Simulation summary

- Tl3F5 [Pnma]: r2SCAN0 optical permittivity ε_opt 2.97, lowest zone-centre optical mode frequency -22 1/cm, wavenumber of the highest vibrational mode at the Brillouin zone center with TO–LO splitting 519 1/cm